DFT-PBEsol gives VTaNbC3 (P-1) an a-axis length of 3.084 Å, a unit-cell parameter b of 5.345 Å and a lattice constant c of 8.083 Å.